Computed values

Formula & System & Functional & Remark & Result \\
\hline
MoF$_{6}$* → MoF$_{5}$* + F* on Mo(111) & - & harmonic transition-state theory on r2SCAN+rVV10//rev-vdW-DF2 & the same calculation in rev-vdW-DF2 missed its lab check on barriers; the saddle is mainly another motion than the bond's breaking & log10 of the forward rate coefficient in s⁻¹ at 200 °C 13.0; log10 of the forward rate coefficient in s⁻¹ at 300 °C 12.9; log10 of the forward rate coefficient in s⁻¹ at 400 °C 12.7; base-10 logarithm of the per-site reverse rate constant in s⁻¹ at 300 °C and unit coverages -6.2; log₁₀ of the surface reaction probability per collision from the gas phase at 300 °C 0.0 \\
the reaction Ni(EtCp)* → Ni* + (EtCp)* on Ni/Si-terminated NiSi(111) & - & harmonic transition-state theory on optB88-vdW//rev-vdW-DF2 & the same calculation in rev-vdW-DF2 missed its lab check on barriers; the saddle has no imaginary mode on a rigid slab; DFT didn't follow the whole path & log10 of the forward rate coefficient in s⁻¹ at 200 °C 2.0; log10 of the forward rate coefficient in s⁻¹ at 300 °C 3.9; log10 of the forward rate coefficient in s⁻¹ at 400 °C 5.2; base-10 logarithm of the per-site reverse rate constant in s⁻¹ at 300 °C and unit coverages 2.7 \\
OOH* → OH* + O* on Ru(0001) & - & harmonic transition-state theory on RPBE//rev-vdW-DF2 & a bond is so stretched that an adsorbate may be little more than its pieces; the path may not begin at the reactant's pose; no saddle was found on the path & log10 of the forward rate coefficient in s⁻¹ at 200 °C 12.9; log10 of the forward rate coefficient in s⁻¹ at 300 °C 13.0; log10 of the forward rate coefficient in s⁻¹ at 400 °C 13.1 \\
CC(O)CHC(C)O* dissociation into CHC(C)O* and CCO* on O-precovered Rh(211) (5.6 O/nm²) & slab cell with a surface area of 1.07 nm² & harmonic transition-state theory on rev-vdW-DF2 & this method missed its lab check on clean surfaces' barriers; the layer rearranges into a higher form than its reference, and a lower one may exist; the search may have missed a lower arrangement of the layer & log10 of the forward rate coefficient in s⁻¹ at 200 °C 3.9; log10 of the forward rate coefficient in s⁻¹ at 300 °C 5.6; log10 of the forward rate coefficient in s⁻¹ at 400 °C 6.8; base-10 logarithm of the per-site reverse rate constant in s⁻¹ at 300 °C and unit coverages 2.6 \\
surface step AlH$_{2}$(N(CH$_{3}$)$_{3}$)* → AlH(N(CH$_{3}$)$_{3}$)* + H* on the W(110) surface & - & harmonic transition-state theory on RPBE//rev-vdW-DF2 & - & log10 of the forward rate coefficient in s⁻¹ at 200 °C 12.6; log10 of the forward rate coefficient in s⁻¹ at 300 °C 12.7; log10 of the forward rate coefficient in s⁻¹ at 400 °C 12.9; base-10 logarithm of the per-site reverse rate constant in s⁻¹ at 300 °C and unit coverages 10.4 \\
CH$_{3}$* → CH$_{2}$* + H* on Ir(111) & - & harmonic transition-state theory on RPBE//rev-vdW-DF2 & - & log10 of the forward rate coefficient in s⁻¹ at 200 °C 8.2; log10 of the forward rate coefficient in s⁻¹ at 300 °C 8.9; log10 of the forward rate coefficient in s⁻¹ at 400 °C 9.3; base-10 logarithm of the per-site reverse rate constant in s⁻¹ at 300 °C and unit coverages 9.3 \\
reaction SiFCH3(a) → SiCH3(a) + F(a) on RhSi(011) in the MnP structure with Si termination (axes b < a < c) & - & harmonic transition-state theory on RPBE//rev-vdW-DF2 & - & log10 of the forward rate coefficient in s⁻¹ at 200 °C 8.8; log10 of the forward rate coefficient in s⁻¹ at 300 °C 9.5; log10 of the forward rate coefficient in s⁻¹ at 400 °C 10.0; base-10 logarithm of the per-site reverse rate constant in s⁻¹ at 300 °C and unit coverages 7.2 \\
surface reaction AlH(CH$_{3}$)$_{2}$Br(ads) + TiBr$_{3}$(ads) → Al(CH$_{3}$)$_{2}$Br(ads) + TiHBr$_{3}$(ads) on Al-terminated Al$_{3}$Ti(110) & - & harmonic transition-state theory on rev-vdW-DF2 & this method missed its lab check on barriers; the program warned about an electronic state; the path may rise further; only an estimate, as no saddle converged; further bonds break past the saddle & base-10 logarithm of the per-site forward rate constant in s⁻¹ at 200 °C and unit coverages 6.5; base-10 logarithm of the per-site forward rate constant in s⁻¹ at 300 °C and unit coverages 7.6; base-10 logarithm of the per-site forward rate constant in s⁻¹ at 400 °C and unit coverages 8.4 \\
dissociation of Al(CH$_{3}$CH(CH$_{2}$)CH$_{3}$)Cl* into AlCl* and CH$_{3}$CH(CH$_{2}$)CH$_{3}$* on Al/Sc-terminated Al$_{3}$Sc(111) & - & harmonic transition-state theory on RPBE//rev-vdW-DF2 & - & log10 of the forward rate coefficient in s⁻¹ at 200 °C 0.4; log10 of the forward rate coefficient in s⁻¹ at 300 °C 2.6; log10 of the forward rate coefficient in s⁻¹ at 400 °C 4.1; base-10 logarithm of the per-site reverse rate constant in s⁻¹ at 300 °C and unit coverages 5.9 \\
the reaction CH3CCH* → CH3CC* + H* on Si-terminated IrSi(011) (axes b < a < c) & - & harmonic transition-state theory on rev-vdW-DF2 & this method missed its lab check on barriers & log10 of the forward rate coefficient in s⁻¹ at 200 °C 1.5; log10 of the forward rate coefficient in s⁻¹ at 300 °C 3.6; log10 of the forward rate coefficient in s⁻¹ at 400 °C 5.0; base-10 logarithm of the per-site reverse rate constant in s⁻¹ at 300 °C and unit coverages 6.6; log₁₀ of the surface reaction probability per collision from the gas phase at 300 °C 0.0 \\
the reaction AlH2(N(CH3)3)* → AlH2* + N(CH3)3* on Co(0001) & - & harmonic transition-state theory on r2SCAN+rVV10//rev-vdW-DF2 & the same calculation in rev-vdW-DF2 missed its lab check on barriers; only an estimate, as no saddle converged; a reactant or product has no intact minimum; further bonds break past the saddle & log10 of the forward rate coefficient in s⁻¹ at 200 °C -1.2; log10 of the forward rate coefficient in s⁻¹ at 300 °C 1.3; log10 of the forward rate coefficient in s⁻¹ at 400 °C 3.0 \\
the reaction CH2NH2* → CHNH2* + H* on Si-terminated TaSi2(10-12) & - & harmonic transition-state theory on rev-vdW-DF2 & this method missed its lab check on barriers & log10 of the forward rate coefficient in s⁻¹ at 200 °C 1.3; log10 of the forward rate coefficient in s⁻¹ at 300 °C 3.3; log10 of the forward rate coefficient in s⁻¹ at 400 °C 4.8 \\